Calculated properties

the gas-phase ion-pair formation e⁻ + ZrOI → ZrO⁺ + I⁻ + e⁻; B2GP-PLYP-D3(BJ)//ωB97X-D3(BJ) (remark: not checked against measurements); thermochemical threshold energy at 0 K: 7.36 eV